First-principles data

(110) Pd2Pt3Ba8 surface (No. 12), film thickness 7.6 Å
functional: DFT (r2SCAN)
density of states within about 0.2 eV of the Fermi energy: 0.617 states/eV per atom

BiTi2 (No. 139)
functional: hybrid DFT (HSE06)
density of states within about 0.2 eV of the Fermi energy: 0.702 states/eV per atom

Au2Sc2Mg (No. 127)
functional: MS-B86bl
density of states within about 0.2 eV of the Fermi energy: 0.753 states/eV per atom

(110) Ga2PdMn surface (No. 123), film thickness 3.9 Å
functional: DFT (r2SCAN)
density of states within about 0.2 eV of the Fermi energy: 0.486 states/eV per atom
degree of spin polarisation around E_F: -26.56 %
maximum spin magnetic moment on a single atom: 3.730 Bohr magnetons